N12-SX predicts that the (010) facet of monoclinic Al3AsInP3 (space group Cm) (thickness t = 9.9 Å) has an electron affinity of 4.21 eV.
LDA gives neutral antisite Al on the Pt sublattice (AlPt) in tetragonal AlCu2Pt (space group P4/mmm) (vs. pure elements, 32 atoms/cell) (remark: doubtful: it includes the strain energy of another functional's geometry) a formation energy of 1.45 eV.
r2SCAN gives neutral antisite Pd on the In sublattice (PdIn) in tetragonal GeInPd5 (space group P4/mmm) (28-atom simulation cell) a density of states within about 0.4 eV of the Fermi level of 0.438 states/eV per atom.
rVV10 predicts that a 2D form of orthorhombic Pd2Se3 (space group Cmcm) (2-layer-thick film) has a cleavage energy of 0.44 J/m².
LDA predicts that corundum-type diindium trioxide (space group R-3c) has a theoretical widest gap near the Fermi level of 1.106 eV and a theoretical gap between filled and empty levels of 1.106 eV. In experiments on it, the optical gap is 3.7 eV (corundum (α)).
HSE06 gives monoclinic Cr2O8Sr3 (space group C2) a theoretical band gap of 2.28 eV.
HSE06 predicts that Ca substituting for Y (17-fold site) in Y3Ag3Ga8 (space group C2/m) (1 in 6) has a substitution energy of 0.48 eV.
HSE03 predicts that a (010) film of TiVO4 (about 8 Å thick ({100} on the underlying tetragonal axes)) (remark: doubtful) has an electron affinity of 4.45 eV.
r²SCAN+rVV10 predicts that a Pd-on-Rh substitution (PdRh) (site 2 of 5) in tetragonal FeMoRh14 (space group P4/mmm) (substitution level 1/28) has a density of states within about 0.4 eV of the Fermi level of 1.066 states/eV per atom, a spin polarisation near the Fermi level of 1.23 %, a net spin moment of the cell of 7.238 μB and a largest spin moment on one atom of 3.412 μB.
optB86b-vdW predicts that the (001) surface of Mg2Si (space group Pnma) (16.0 Å film) has a density of states within about 0.2 eV of the Fermi level of 0.194 states/eV per atom.
HSE06 gives a neutral Co-on-Ru antisite in TaNbRu4Co2 (space group P4/mmm) (32-atom cell) a density of states within about 0.4 eV of the Fermi level of 0.708 states/eV per atom.
r2SCAN predicts that a Cu-on-Pt substitution (CuPt) (site 4 of 4) in rhombohedral Ge3Pt4SiTi4 (space group R3m) (substitution level 1/12) has a lattice constant a of 4.180 Å, a lattice constant c of 40.98 Å, a mean distance from the doped site to its 8 nearest neighbours of 2.511 Å and a change in volume per atom of -0.737 %.